Simulation summary

tetragonal CuHf$_3$Rh$_2$ (P4/mmm) by r2SCAN meta-GGA → ε$_2$ at 3 eV excluding the intraband (Drude) term 6.8, ε$_2$ at 5 eV excluding the intraband (Drude) term 12